Computed values

PbK2PCl (space group No. 65) was studied in SevenNet-l3i5 (machine-learned potential) (remark: doubtful: it relaxed to a cell whose proportions differ from the given one's by over 8%; without LO-TO splitting), where its highest Γ-point phonon frequency equals 146 1/cm.
Mo2WNb2 (space group No. 12) was studied in PET-MAD-S 1.6 (machine-learned potential) (remark: without LO-TO splitting), where its highest Γ-point phonon frequency equals 210 1/cm.
Within PET-OMat-S (machine-learned potential), Hf3CN2 (space group No. 164) (remark: without LO-TO splitting) is found to have a highest Γ-point phonon frequency of 605 1/cm.
AlCuNi2 (space group No. 25) was studied in PET-OMat-S (machine-learned potential) (remark: without LO-TO splitting), where its highest Γ-point phonon frequency equals 316 1/cm.
ordered Hf0.5Zr0.5Si (space group No. 31) was studied in PET-OMAD-S (machine-learned potential) (remark: without LO-TO splitting), where its highest Γ-point phonon frequency equals 396 1/cm.
Within MACE-MPA-0+D3(BJ) (machine-learned potential), Ga2In3P2As3 (space group No. 160) (remark: without LO-TO splitting) is found to have a highest Γ-point phonon frequency of 351 1/cm.
Within PET-OMat-S (machine-learned potential), Pt4Pd2Ge3 (space group No. 38) (remark: without LO-TO splitting) is found to have a highest Γ-point phonon frequency of 239 1/cm.
Within GGA-PBEsol, ScYN2 (space group No. 123) (remark: without LO-TO splitting) is found to have a highest Γ-point phonon frequency of 528 1/cm.
Within MACE-MPA-0 (machine-learned potential), ordered NiGe0.5Si0.5 (space group No. 11) (remark: without LO-TO splitting) is found to have a highest Γ-point phonon frequency of 355 1/cm.
Within SevenNet-l3i5 (machine-learned potential), IrCo2Pt (space group I-4m2) (remark: without LO-TO splitting) is found to have a highest Γ-point phonon frequency of 215 1/cm.
Within PET-OMAD-S (machine-learned potential), Al4GaP3As2 (space group No. 160) (remark: without LO-TO splitting) is found to have a highest Γ-point phonon frequency of 448 1/cm.
Within PET-MAD-S 1.6 (machine-learned potential), TaWGe2Si2 (space group Amm2) (remark: without LO-TO splitting) is found to have a highest Γ-point phonon frequency of 332 1/cm.
ordered ZnSe0.4Te0.6 (space group No. 160) was studied in Stillinger-Weber (force field) (remark: without LO-TO splitting), where its highest Γ-point phonon frequency equals 317 1/cm.
Bi2Sb2S3Te3 (space group Cm) was studied in PET-OMAD-S (machine-learned potential) (remark: without LO-TO splitting), where its highest Γ-point phonon frequency equals 238 1/cm.
Within GGA-PBEsol, NbTaAsP (space group No. 44) (remark: without LO-TO splitting) is found to have a highest Γ-point phonon frequency of 383 1/cm.
PbCaTe2 (space group No. 166) was studied in PET-OMat-S (machine-learned potential) (remark: without LO-TO splitting), where its highest Γ-point phonon frequency equals 168 1/cm.
InScYN3 (space group No. 107) was studied in SevenNet-0 (machine-learned potential) (remark: without LO-TO splitting), where its highest Γ-point phonon frequency equals 522 1/cm.
ordered InP0.5Sb0.5 (space group No. 160) was studied in SevenNet-l3i5 (machine-learned potential) (remark: without LO-TO splitting), where its highest Γ-point phonon frequency equals 296 1/cm.
Within GGA-PBEsol, Ru5Pt (space group Pmmn) (remark: without LO-TO splitting) is found to have a highest Γ-point phonon frequency of 265 1/cm.
Within PET-OMat-S+D3(BJ) (machine-learned potential), Bi4SSe5 (space group C2/m) (remark: without LO-TO splitting) is found to have a highest Γ-point phonon frequency of 201 1/cm.
CuAu6 (space group No. 166) was studied in EAM (force field) (remark: without LO-TO splitting), where its highest Γ-point phonon frequency equals 227 1/cm.
Within PET-OMAD-S+D3(BJ) (machine-learned potential), ordered W0.5Mo0.5O2 (space group No. 8) (remark: without LO-TO splitting) is found to have a highest Γ-point phonon frequency of 698 1/cm.
Within SevenNet-0 (machine-learned potential), Ga2AlAs2Sb (space group Imm2) (remark: without LO-TO splitting) is found to have a highest Γ-point phonon frequency of 311 1/cm.
ZrTiGe2Si2 (space group C2) was studied in PET-MAD-S 1.6 (machine-learned potential) (remark: without LO-TO splitting), where its highest Γ-point phonon frequency equals 369 1/cm.
Within PET-OMAD-S+D3(BJ) (machine-learned potential), ordered Ga0.8Al0.2Sb (space group No. 160) (remark: without LO-TO splitting) is found to have a highest Γ-point phonon frequency of 332 1/cm.
V2NbSi6 (space group No. 21) was studied in PET-OMAD-S (machine-learned potential) (remark: without LO-TO splitting), where its highest Γ-point phonon frequency equals 424 1/cm.
ordered Cd0.5Zn0.5Cl2 (space group No. 12) was studied in PET-OMAD-S+D3(BJ) (machine-learned potential) (remark: without LO-TO splitting), where its highest Γ-point phonon frequency equals 251 1/cm.
SnGeSeTe (space group R3m) was studied in rev-vdW-DF2 (remark: without LO-TO splitting), where its highest Γ-point phonon frequency equals 168 1/cm.
PdNiGeSi (space group Pmc21) was studied in GGA-PBEsol (remark: without LO-TO splitting), where its highest Γ-point phonon frequency equals 358 1/cm.
Within EAM (force field), AlCuNi (space group No. 8) (remark: doubtful: it relaxed to a cell whose proportions differ from the given one's by over 8%; without LO-TO splitting) is found to have a highest Γ-point phonon frequency of 304 1/cm.
Within SevenNet-l3i5 (machine-learned potential), ErTaO4 (space group I-4m2) (remark: without LO-TO splitting) is found to have a highest Γ-point phonon frequency of 682 1/cm.
NiMnS2 (space group No. 166) was studied in LDA (remark: without LO-TO splitting), where its highest Γ-point phonon frequency equals 299 1/cm.